DFT results

Compound  Space group  Case  Functional  Remark  Result
(2×2)-O/Ru(0001) (0.25 ML, hcp hollow)  -  F atom (bonded to W; one of 4 alike) of intact adsorbed WF6, adsorbed at an areal density of 0.99/nm²  r2SCAN ΔSCF on r2SCAN+rVV10 geometries  not checked against measurements; partly dissociated, with a bond stretched by over 18%; a bond of the surface opens  ΔEB(F 1s) relative to W-bonded F in WF6 gas with the surface's pre-adsorption work function added -4.62 eV; initial-state contribution to the F 1s core-level shift relative to F bonded to W in gas-phase WF6, with the work function of the adsorbate-free surface added -2.56 eV; screening term in ΔEB(F 1s) relative to W-bound F in WF6(g), with the adsorbate-free work function φ added to the Fermi-referenced EB -2.06 eV
tetragonal PbTiO3  P4mm, No. 99  H_i defect  DD-RSH-CAM  a lower state may be missing; this method missed its lab check on levels  ZPL position for hole capture by a center of charge 0 2.80 eV; relaxation energy for hole capture in charge state 0 1.14 eV; avg. phonon energy (h⁺ capture at q = 0) 79 meV; lower bound on the Huang–Rhys factor S for hole capture in charge state 0 14.4; crossing-point barrier for nonradiative multiphonon hole capture by the center in charge state 0 0.60 eV; vertical emission energy for radiative hole capture by the 0 state 1.66 eV
clean silicon (100) surface with p(2×2) dimer buckling  -  band of the skeletal bend at N bonded to two C and Si (mixed with the motion of the slab's own bonds; the higher in wavenumber of 2 such; one mode per cell) at the reacting site after the step Hf(NEtMe)4 → Hf(NEtMe)3* + NEtMe*, simulation cell of 1.2 nm²  r2SCAN+rVV10  the product may have lower forms; less sure, as it couples to atoms that were held  harmonic vibrational frequency 439 1/cm; harmonic wavenumber after deuteration (H → D) 404 1/cm
Sr2TiO4 (Ruddlesden-Popper)  -  biaxially strained (001) film, ε = -1%, space group I4/mmm  G0W0@PBEsol on r2SCAN+rVV10 geometries  not checked against measurements  calculated bandgap 4.29 eV
dissociation of adsorbed CH3CH2CH2CH2 into adsorbed CH3CH2CHCH2 and H on Ir(111)  -  -  harmonic transition-state theory on r2SCAN+rVV10//rev-vdW-DF2  the same calculation in rev-vdW-DF2 missed its lab check on barriers  log10(k1/s⁻¹), forward step, T = 200 °C 9.5; log10(k1/s⁻¹), forward step, T = 300 °C 10.1; log10(k1/s⁻¹), forward step, T = 400 °C 10.6; lg(k_rev/s⁻¹) at 300 °C, site-normalised, unit coverages 6.8
wz-Al0.75Sc0.25N with a cation-site La concentration of 16.7%  -  (0001)-oriented film at +2% biaxial strain, single Al28Sc12La8N48 special quasirandom structure  DFT (r2SCAN)  not checked against measurements  a 3.437 Å; lattice constant c 5.108 Å
4H-SiC (P63mc) doped with tin to 1.0×10²¹ cm⁻³ (2.08% of the carbon sites)  -  charge-neutral periodic doping, hexagonal site bonded to 4 silicon atoms, cell fixed to the undoped r2SCAN lattice, dopant site symmetry 3m, no spin-orbit interaction  LAK on r2SCAN geometries  not checked against measurements; another form is close in energy, and other methods may prefer it; the valence band edge is ill-defined  shift of the lowest VBM sublevel (doped − undoped) -0.225 eV; weight of the lowest split VBM level in the spectral function 69 %; shift caused by doping in the second lowest of the levels split from the top of the valence band 0.845 eV; weight of the second-lowest split VBM level in the spectral function 25 %
OH-terminated amorphous SiO2 (4.1 OH/nm²)  -  reaction O-H* + SiH3(NEt2) → O-SiH3* + HNEt2 (first ligand exchange), surface supercell of 1.45 nm²  ωB97M-V//r2SCAN+rVV10 with a CCSD(T) cluster correction  r2SCAN+rVV10 missed its lab check on barriers; one patch of a glass that a learned potential made  activation barrier from an intermediate 0.19 eV; ΔETS with reactants at infinite separation as reference -0.90 eV; reverse barrier from the adsorbed products 0.42 eV; Ea,overall incl. desorption (largest energy increase from any state to a later one) 0.61 eV
bare α-Al2O3(0001)  -  surface Al atom (bonded to 5 O; 1.5 Å below the adsorbate-free surface's top heavy atom) beside intact adsorbed WF6, coverage 0.73 per nm²  PBEsol ΔSCF on r2SCAN+rVV10 geometries  its lab check passed, but had no case like this; partly dissociated, with a bond stretched by over 18%; at best metastable, as a reacted form is lower; a bond of the surface opens  Al 2p3/2 core-level shift with respect to the substrate line 0.24 eV
CuAl2  I4/mcm, No. 140  random distribution of interstitial hydrogen, 6.2 defects per 100 lattice sites, static lattice, directionally averaged  PBEsol + Kubo-Greenwood  not checked against measurements  ρ_res 11.2 μΩ-cm; residual resistivity per unit defect concentration 1.8 μΩ cm per % of sites
diamond-cubic Ge  Fd-3m  interstitial H, charge +1  hybrid DFT (HSE06)  -  H–Ge interatomic distance (2 closest Ge neighbours) 1.66 Å; distance from H to each of its 3rd to 8th closest Ge neighbors 3.19 Å
gaseous ZnCl2(SMe2)  -  name: dichloro(dimethyl sulfide)zinc  binary-encounter-Bethe (BEB) theory on Hartree-Fock orbitals with an ωB97M-V threshold  not checked against measurements  peak value of the total electron ionisation cross-section Q_ion 17.6 Å²; electron impact energy at maximum σ_ion 74 eV
F-43m InP containing 7.3×10²⁰ cm⁻³ of Se_P defects (3.7% of P sites)  -  without spin-orbit coupling, r2SCAN+rVV10 cell size and shape kept as before doping, periodically spaced neutral dopants  TASK on r2SCAN geometries  not checked against measurements; the Fermi level is uncertain; the sampled k-points may miss some valleys  EF − EC 0.802 eV
NH2/NH-terminated β-Si3N4(0001) (6.0 NH2 nm⁻², 6.0 NH nm⁻²)  -  reaction N-WF5* + NH3 → N-WF4(NH2)* + HF (co-reactant's ligand exchange; following N-H* + WF6 → N-WF5* + HF; the grafted W is bonded to one N of the surface; one surface proton has also moved), surface supercell of 1.50 nm²  r2SCAN+rVV10  -  new W-N bond length in the product 1.95 Å
gas-phase reaction AlCl3(AsH3) → AlCl3 + AsH3  -  -  a collision-limit estimate on r2SCAN-D4//PBE0-D3(BJ)  not checked against measurements  log10 k∞ (s⁻¹), upper bound, 200 °C 10.3; log10 k∞ (s⁻¹), upper bound, 300 °C 11.5; log10 k∞ (s⁻¹), upper bound, 400 °C 12.3
antipolar orthorhombic (Pbca) HfO2 doped with 18.8 cat.% Dy, charge-compensated by oxygen vacancies on 4.69% of the O sites  -  relaxed lattice parameters and positions (zero stress), one Hf26Dy6O61 SQS, no configurational averaging  DFT-PBEsol  not checked against measurements; a more distorted form of the stress-free antipolar phase is lower  shortest lattice parameter of the pseudocubic cell 5.072 Å; middle pseudocubic lattice parameter 5.120 Å; longest cell edge in the pseudocubic setting 5.242 Å
amorphous phase of In-Ga-Zn-O with 4:1:1 cation stoichiometry  -  O atom (bonded to 2 In and 1 Ga at 1.83 to 2.21 Å), quenched structure 1, no defects  r2SCAN with semicore states  such values missed their lab check; a learned potential made the glass  ¹⁷O quadrupole coupling constant (C_Q) 4.93 MHz
gaseous SiCl3(dmae)  -  name: trichloro(2-dimethylaminoethoxy)silane  B2GP-PLYP-D3(BJ)//ωB97X-D3(BJ)  not checked against measurements  vertical ionization potential 8.70 eV; ionization energy (adiabatic) 7.74 eV; EA_ad 0.23 eV; vertical detachment energy (VDE) of the anion 2.25 eV
N segregant at the O-terminated Rh(111)/SiO2(0001) coincidence interface (SiO2 as α-quartz)  -  1 solute per 0.81 nm², 13:4 surface unit cell match, twist angle 13.9°, SiO2 strain -1.5% and -1.5%  DFT-PBEsol  the same calculation in r2SCAN missed its lab check; an idealized interface, with no sites tried inside the SiO2; the fracture surfaces are metastable; the bare oxygen-rich face may have a lower form  change in Griffith work of interfacial separation per solute atom (Rice-Wang, negative if embrittling), solute on the rhodium fracture surface -1.26 eV
amorphous In-Zn-O with In:Zn = 1:3  -  O atom (bonded to 1 In and 3 Zn; 3.47 Å from the defect) at an O vacancy (charge 0; the missing O was bonded to 1 In and 3 Zn; nearest metals Zn at 1.7 Å, Zn at 1.8 Å, In at 2.0 Å, Zn at 2.4 Å and In at 3.3 Å)  HSE06 on r2SCAN geometries  such values missed their lab check; a learned potential made the glass  ¹⁷O quadrupole coupling constant (C_Q) -1.75 MHz
Pca2₁ ZrO2 with 6.25% Gd on cation sites, compensated by vacancies on 1.56% of O sites  -  fully relaxed, one Zr30Gd2O63 SQS, uniform shift-across (SA) switching path through Pbcm, O passing through the cation planes  DFT (LDA)  the same calculation in r2SCAN+rVV10 missed its lab check; real films switch at far lower fields  intrinsic switching field from the maximum slope of the energy path, forward 16.7 MV/cm; intrinsic coercive field from the maximum slope of the switching path, backward 14.6 MV/cm
pseudomorphic Al0.25Ga0.75N on GaN(0001)  -  Ga atom (bonded to 3 N at 1.93 to 1.94 Å; 2.0 Å from the defect's centre; 1.6 Å into the GaN from the interface at the N face (000-1) of GaN) at an N vacancy (charge +1; 0.9 Å into the GaN from the interface at the N face (000-1) of GaN) in a stack  HSE06 ΔSCF  atoms' shifts narrowly missed their lab check; one small model of the interface; the alloy is an ordered stand-in  EB(Ga 2p) − ⟨EB⟩(Ga 2p inside defect-free GaN) 0.54 eV
aqueous conversion of [RuO(OH)4] (distorted square pyramidal, singlet) to [RuO2(OH)2(H2O)] (trigonal bipyramidal, triplet)  -  balancing H2O in the liquid state  r2SCAN-D4/SMD//B3LYP-D4 with no outer waters  not checked against measurements  ΔG⦵ at 25 °C 25.8 kJ/mol
an isolated pair of neutral Ne and Ge atoms  -  lowest electronic state found  scalar-relativistic r2SCAN  -  ε_HOMO(R = 1 Å) -4.00 eV; ε_HOMO(R = 1.1 Å) -3.96 eV; ε_HOMO(R = 1.2 Å) -3.97 eV; ε_HOMO(R = 1.3 Å) -4.01 eV; ε_HOMO(R = 1.4 Å) -4.06 eV; ε_HOMO(R = 1.5 Å) -4.11 eV